DFT results

When PtSr2TeO6 (C2/m) is calculated with PET-OMAD-S (machine-learned potential) (remark: without LO-TO splitting), the highest Γ-point phonon frequency is 674 cm-1.